Calculated properties

Crystal  Case  Theory  Remark  Change from the bulk in the spacing between cation layers 7 and 8 (counted from the polarization's positive face) [%]
unsupported (011) nanosheet comprising 8 cationic layers of orthorhombic Pca21-Hf0.5Zr0.5O2  polar axis along [001], Hf and Zr ordered in alternate layers, 1×2 supercell, OH⁻ and H⁺ adsorbed on the positive and negative faces respectively, 1 of each per 75 Å²  r2SCAN+rVV10  not checked against measurements  -13.9